Calculated properties

GaEt3 adsorbed on Si(100)-(2×1), with one H on each dimer atom, adsorbed without dissociation, 0.85/nm² / r2SCAN+rVV10 / deformation energy of the surface 0.01 eV / adsorbate preparation energy 0.08 eV / ΔE_int of the deformed adsorbate and slab -0.70 eV / adsorption energy contribution from nonlocal vdW correlation -0.44 eV
WF6 adsorbed on α-cristobalite SiO2(101) with 4.9 Si-CH3 per nm², coverage 0.61 per nm², intact / r2SCAN+rVV10 (remark: at best metastable, as a reacted form is lower in r2SCAN+rVV10) / deformation energy of the surface 0.02 eV / adsorbate preparation energy 0.00 eV / ΔE_int of the deformed adsorbate and slab -0.29 eV / adsorption energy contribution from nonlocal vdW correlation -0.22 eV
CH3 adsorption complex on OH-covered amorphous Al2O3, with 7.2 OH groups/nm², adsorbed without dissociation, 0.90/nm² / r2SCAN+rVV10 (remark: one small patch, and a learned potential made the glass; the surface is metastable, as it has a lower form) / deformation energy of the surface 0.06 eV / adsorbate preparation energy 0.01 eV / ΔE_int of the deformed adsorbate and slab -0.42 eV / adsorption energy contribution from nonlocal vdW correlation -0.12 eV / ΔZPE_ads 0.07 eV / highest harmonic wavenumber of the adsorbate 3277 cm⁻¹
hexafluorobutadiene adsorbed on hydroxylated monoclinic HfO2(-111), with 2.3 terminal OH, 2.3 bridging OH and 2.3 H2O per nm², adsorbed without dissociation, 0.76/nm² / r2SCAN+rVV10 (remark: at best metastable, as a reacted form is lower in r2SCAN+rVV10) / deformation energy of the surface 0.07 eV / adsorbate preparation energy 0.02 eV / ΔE_int of the deformed adsorbate and slab -0.85 eV / adsorption energy contribution from nonlocal vdW correlation -0.43 eV